DFT results

## K2Ca2SbBi (P4mm, #99)
SevenNet-0 (machine-learned potential) results
bulk modulus: 16 GPa

## ordered ZrSi0.5Ge0.5O4 (I-4m2, #119)
DFT-r2SCAN results
formation energy: -3.14 eV/atom